Calculated properties

| Crystal | Space group | Case | Method | Remark | E_surf [J m⁻²] |
|---|---|---|---|---|---|
| CsLaTe2(11-20) | R-3m, no. 166 | 14.1 Å film | GGA-PBEsol | - | 0.44 |
| Y2ScIn2(100) | P4/mbm, no. 127 | 15.6 Å film | MACE-MPA-0 (machine-learned potential) | - | 1.13 |
| RuCuAl4(101) | P4/mmm, no. 123 | 6.7 Å film | LDA | doubtful: it includes the strain energy of another functional's geometry | 1.41 |
| MnFe4Al3 | P4/mmm | (110) surface, 9.9 Å film | PET-OMat-S (machine-learned potential) | - | 2.09 |
| PbCO2Cl(110) | C2/m, no. 12 | 12.4 Å film | HSE | - | 0.12 |
| Nb4AlSiC2(11-20) | P-6m2, no. 187 | 6.3 Å film | GGA-PBEsol | - | 2.78 |
| lacunar spinel Ti4GaS8(001) | - | 14.8 Å film | SevenNet-l3i5 (machine-learned potential) | - | 0.22 |
| Ti2Pt3Zn(100) | C2/m, no. 12 | 8.2 Å film | LDA | doubtful: it includes the strain energy of another functional's geometry | 2.47 |